DFT results

hydroxylated wurtzite ZnO(0001), with 5.6 bridging OH per nm², C atom (bonded to 2 H and C, and to Zn of the surface) of intact adsorbed C2H4, coverage 0.92 per nm² by r2SCAN+rVV10 (remark: the slab has an unscreened polarization field; a bond of the surface opens) → bonded C–H distance 1.10 angstrom, r(C-C) 1.52 angstrom, r(C_ads–Zn_surf) 2.01 angstrom, height z (z = 0 at the top heavy atom of the adsorbate-free surface) 0.9 angstrom
Si(100)-(2×1), with one F on each dimer atom, C atom (in C9H17HfN2; bonded to H, 2 C and Hf; one of 5 alike) of reacted HfCp(NMe2)3 (split into C9H17FHfN2 (with F from the slab, with no bond to the surface) and C2H6N (on Si)), coverage 0.85 per nm² by r2SCAN+rVV10 (remark: other products may be lower) → bonded C–H distance 1.08 angstrom, shortest C–C bond 1.41 angstrom, longest C-C bond distance 1.42 angstrom, bonded C–Hf distance 2.52 angstrom, height z (z = 0 at the top heavy atom of the adsorbate-free surface) 4.0 angstrom
pristine (10-10) facet of β-phase Si3N4, C atom (bonded to 3 H and N; one of 2 alike) of intact adsorbed HNMe2, adsorption density 0.76 nm⁻² by r2SCAN+rVV10 (remark: a bond of the surface opens) → bonded C–H distance 1.09 angstrom, bonded C–N distance 1.50 angstrom, height z (z = 0 at the top heavy atom of the adsorbate-free surface) 2.7 angstrom
bare, unpassivated (100) TiN, C atom (in C2H6N; bonded to 3 H and N; C-N 1.46 Å; one of 3 alike) of the adsorbed product of the step Hf(NMe2)3* → Hf(NMe2)2* + NMe2* (earlier: Hf(NMe2)4 dissociates at its bond to NMe2), adsorption density 0.86 nm⁻² by r2SCAN+rVV10 (remark: the program warned about the relaxation's electronic state; the product may have lower forms) → bonded C–H distance 1.10 angstrom, height z (z = 0 at the top heavy atom of the adsorbate-free surface) 2.6 angstrom
α-quartz SiO2(0001) with a geminal silanol density of 9.7 nm⁻², C atom (in C2H6In; bonded to 3 H and In; one of 2 alike) of the adsorbed product of the step O-H* + InMe3 → O-InMe2* + CH4, adsorption density 0.70 nm⁻² by r2SCAN+rVV10 (remark: the product may have lower forms) → bonded C–H distance 1.09 angstrom, bonded C–In distance 2.14 angstrom, height z (z = 0 at the top heavy atom of the adsorbate-free surface) 2.0 angstrom
clean surface of Al2O3 in the amorphous phase, C atom (bonded to H, N and C; one of 2 alike) of intact adsorbed pyridine, adsorption density 0.90 nm⁻² by r2SCAN+rVV10 (remark: one small patch, and a learned potential made the glass; a bond of the surface opens) → bonded C–H distance 1.09 angstrom, bonded C–N distance 1.35 angstrom, r(C-C) 1.38 angstrom, height z (z = 0 at the top heavy atom of the adsorbate-free surface) 1.4 angstrom
hydroxylated (-111) surface of monoclinic HfO2 (2.3 terminal OH/nm², 2.3 bridging OH/nm², 2.3 H2O/nm²), C atom (in C5H7O2; bonded to 3 H and C; C-C 1.49 Å) of reacted acetylacetone (enol) (split into C5H7O2 (on Hf) and H (on O)), adsorption density 0.76 nm⁻² by r2SCAN+rVV10 (remark: other products may be lower) → bonded C–H distance 1.09 angstrom, height z (z = 0 at the top heavy atom of the adsorbate-free surface) 1.4 angstrom
Si0.5Ge0.5(100)-2×1 with 1 ML of H (one on every dimer atom), C atom (in CH3Zn; bonded to 3 H and Zn) of reacted ZnMe2 (split into CH3Zn (on Ge) and CH3 (on Si)), adsorption density 0.82 nm⁻² by r2SCAN+rVV10 (remark: one random arrangement of the alloy; other products may be lower) → bonded C–H distance 1.09 angstrom, bonded C–Zn distance 1.92 angstrom, height z (z = 0 at the top heavy atom of the adsorbate-free surface) 4.2 angstrom